DFT results

Task: estimate the PBE0-D3(BJ) on r2SCAN+rVV10 geometries result for one N2 molecule in LaAlO$_{3}$ glass (remark: not checked against measurements; a learned potential made the glass; in some cells a lower path may be missing, or the gas only turns or shifts at the saddle, or one of the path's saddles is unconfirmed, so the barrier may be too low, or what the saddle joins is unconfirmed, or the barrier is only a lower bound for its path, or counted from a lower form of the glass, or the top is approximate, as no saddle converged).
Answer: diffusion energy barrier ΔE$_{diff}$ (top of the easiest pathway through the glass, with the lowest-energy site as zero), median value for 5 cells 2.42 eV